Computed values

With PBEsol, we obtain for Fe3Co5 [Pmm2] (+1.6% biaxial strain in the (010) plane) (remark: doubtful) a magnetic moment of 0.99 μ_B/atom.